Simulation summary

| crystal | system | functional | remark | Franck–Condon shift d<sub>FC</sub> in charge state +3, from the geometry of charge state +2 [eV] | Huang–Rhys factor for lattice relaxation after the charge-state change +2 → +3, evaluated in charge state +3 | 1D effective phonon energy ħΩ, charge +3, +3/+2 CCD [meV] | Franck–Condon shift d<sub>FC</sub> in charge state +2, from the geometry of charge state +3 [eV] | Huang–Rhys factor for lattice relaxation after the charge-state change +3 → +2, evaluated in charge state +2 | 1D effective phonon energy ħΩ, charge +2, +3/+2 CCD [meV] |
|---|---|---|---|---|---|---|---|---|---|
| baddeleyite-type HfO<sub>2</sub> | Co at an interstitial site (Co<sub>i</sub>), spin-polarized, total moment 2 μB at charge state +3 and 1 μB at charge state +2 | DD-r2SCAN | such values missed their lab check | 0.91 | 20 | 38 | 0.93 | 20 | 38 |